Simulation summary

At the rev-vdW-DF2 level, the reaction Pt(CH3C(O)CHC(CH2)O)(acac)* → Pt(acac)* + CH3C(O)CHC(CH2)O* on Pt(111) (acac: acetylacetonate) (remark: DFT didn't follow the whole path; the saddle is mainly another motion than the bond's breaking) shows a Pt-O distance in the transition state (breaking bond) of 3.10 Å, a magnitude of the transition state's imaginary frequency (rigid slab) of 88 cm-1, a net Bader charge on the adsorbate in the transition state of 0.00 e and a zero-point correction to the forward barrier of -0.09 eV.